First-principles data

DFT (LDA) gives Nb3Hg (Pm-3n, no. 223) an electronic DOS in a window of about ±0.2 eV centered on the Fermi energy of 1.564 states/eV per atom.